First-principles data

| formula | symmetry | method | DOS(E_F) [per eV per atom] |
|---|---|---|---|
| Ta6C3N | R3 | r²SCAN | 0.45 |
| AcRhSbO | P4/nmm | r²SCAN | 0.33 |
| Hf6Si2P | P-62m | r²SCAN | 0.22 |
| LaIrCu4 | Cmmm | r²SCAN | 0.30 |
| Y3Sc2S7 | C2/m | r²SCAN | 0.12 |
| Sc3RhIn3Sn2 | P-62m | r²SCAN | 0.33 |
| Sr4Ag2N | I4/mmm | r²SCAN | 0.44 |
| TlMnVSe3 | Cmcm | r²SCAN | 0.22 |